Relaxed structures from a DFT study of the gas-phase protolysis MoCl4 + H2O2 → Mo(OOH)Cl3 + HCl

They can include metastable forms and fragments. Learned potentials proposed many of the starting structures.

A free molecule (3 Cl, 1 H, 1 Mo and 2 O atoms, triplet), relaxed in ωB97X-D3(BJ):
7
pbc="F F F"
Mo 0.189 0.312 -0.477
Cl -0.38 1.664 -2.184
Cl 0.019 -1.722 -1.417
Cl 2.279 0.964 -0.01
O -1.052 0.518 0.922
O -0.25 -0.467 1.606
H -0.804 -1.268 1.561

A free molecule (3 Cl, 1 H, 1 Mo and 2 O atoms, singlet), relaxed in ωB97X-D3(BJ):
7
pbc="F F F"
Mo 0.222 0.324 -0.458
Cl -0.187 1.633 -2.237
Cl 0.092 -1.727 -1.368
Cl 2.266 0.998 0.149
O -1.127 0.507 0.83
O -0.369 -0.46 1.591
H -0.897 -1.275 1.493

The reactants' complex (4 Cl, 2 H, 1 Mo and 2 O atoms, triplet), relaxed in ωB97X-D3(BJ):
9
pbc="F F F"
Mo -0.607 -0.322 -0.815
Cl 1.091 0.084 -2.233
Cl -0.293 -1.894 0.784
Cl -1.901 -1.552 -2.182
Cl -2.047 1.304 -0.329
O 0.814 0.912 0.509
H 1.755 0.768 0.306
O 0.737 0.815 1.922
H 0.451 -0.115 2.039
